Calculated properties

formula  symmetry  functional  result
InB$_{2}$NAs$_{2}$  P3m1  DFT (PBEsol)  volume 14 Å³/atom
Mg$_{3}$NiO$_{4}$  Cmmm  r2SCAN meta-GGA  transverse speed of sound in a polycrystal 5.384 km/s; elastic Debye temperature 845.1 K